DFT results

Within transition-state theory on optB88-vdW//r²SCAN+rVV10, the reaction SiMe3(NMe2) → SiMe3* + NMe2* (SiMe3(NMe2) = (dimethylamino)trimethylsilane) on clean Cu(100) (1.01 nm² slab cell, gas phase at 10 Pa) (remark: r2SCAN+rVV10 missed its lab check on sticking probabilities; a lower path may exist; the product can fall back, so it assumes a further step that takes 1 s; with estimated vibrations) is found to have a log10 of the net rate per site in s⁻¹, ignoring competing reactions (150 °C) of -11.9, a log10 of the net rate per site in s⁻¹, ignoring competing reactions (250 °C) of -10.5, a log10 of the net rate per site in s⁻¹, ignoring competing reactions (350 °C) of -11.1 and a log10 of the net rate per site in s⁻¹, ignoring competing reactions (450 °C) of -11.6.

Within hybrid DFT (HSE06), an In-vacancy complex in diamond cubic Si (charge -1, spin 1, about D3d symmetry, nucleus: Si with 3 Si at 2.35 to 2.39 Å and 1 In at 2.83 Å, with the most spin, mean of 6 alike) is found to have a net spin on the atom (in its Voronoi cell) of 0.200 electrons, a net s spin on the atom (in its PAW sphere) of 0.022 electrons and a net p spin on the atom (in its PAW sphere) of 0.073 electrons.

Within PBE0-D3(BJ)//ωB97X-D3(BJ), the gas-phase ion-pair formation e⁻ + GeCl2(OH2) → GeCl2⁻ + H2O⁺ + e⁻ (remark: not checked against measurements) is found to have a thermochemical threshold energy at 0 K of 11.47 eV.

[MoOCl(OH)2(H2O)2](aq) (distorted octahedral geometry, doublet spin state) was studied in ωB97M-V/SMD//B3LYP-D4 with no outer waters, where its Wiberg bond order from Mo to Cl equals 0.56, its Wiberg bond order from Mo to oxo equals 1.89, its lowest Wiberg bond order from Mo to hydroxide equals 0.73, its highest Wiberg bond order from Mo to hydroxide equals 0.78, its lowest Wiberg bond order from Mo to water equals 0.17 and its highest Wiberg bond order from Mo to water equals 0.28.